Calculated properties

Task: estimate the scalar-relativistic Hartree-Fock result for an isolated pair of neutral Na and Al atoms (lowest electronic state found, head-on collision, by centre-of-mass energy) (remark: not checked against measurements).
Answer: minimum approach distance at an energy of 1000 eV 0.3452 Å and minimum approach distance at an energy of 3000 eV 0.2111 Å

Q: What does r²SCAN+rVV10 with its own Born charges and ε∞ give for perovskite SrTiO3 containing 1 Sr vacancy and 2 interstitial H per 4 formula units (single-domain Cm phase, lowest-energy configuration sampled, clamped at its stress-free lattice, 0 K, pseudocubic axes ordered a ≤ b ≤ c) (remark: this method missed its lab check; functionals disagree over twofold along one direction; the cell is polar, so this may be a frozen ferroelectric's response; omits the quantum motion that keeps real SrTiO3 non-polar)?
A: The static relative permittivity along the a axis is 105, the zero-frequency dielectric constant for E ∥ b is 30.8 and the εc(0) is 29.1.

Task: estimate the DFT-PBEsol result for the Cu adatom on Al/Cu-terminated θ-CuAl2(101) (most stable rearrangement of the surface atoms found with 1×1 periodicity) (remark: not checked against measurements; its lowest form is Cu on Al's site plus Al adatom; this form of the face wouldn't be stable in equilibrium).
Answer: effective formation energy with chemical potentials set by the stoichiometric bulk crystal at 300 °C 0.18 eV

Q: What does r²SCAN + spin-orbit coupling + Boltzmann transport with a constant mean free path give for In2IrSr [#63] (r2SCAN-relaxed structure, a < c < b) (remark: not checked against measurements)?
A: The transverse orbital magnetoresistance ratio averaged over three axes for field times mean free path of 100 T nm is 2.0 %, the transverse orbital magnetoresistance ratio averaged over three axes for field times mean free path of 1000 T nm is 58 %, the orbital contribution to the longitudinal magnetoresistance at Bλ = 100 T nm, averaged over x, y and z is 0.63 % and the orbital contribution to the longitudinal magnetoresistance at Bλ = 1000 T nm, averaged over x, y and z is 14 %.